Computed values

[LDA] ScIrNiIn intermetallic (F-43m): lowest zone-center optical phonon frequency (negative if imaginary) = 128.1 cm^-1
[r2SCAN] TiRhCuGa (F-43m): lowest zone-center optical phonon frequency (negative if imaginary) = 114.3 cm^-1
[r2SCAN] Ag2CdSiSSe3 (Cm), +2% biaxial strain in the (001) plane, other dimensions held: lowest zone-center optical phonon frequency (negative if imaginary) = 33.96 cm^-1
[GAM] Ba2CuSeO6 (Fm-3m): lowest zone-center optical phonon frequency (negative if imaginary) = -59.11 cm^-1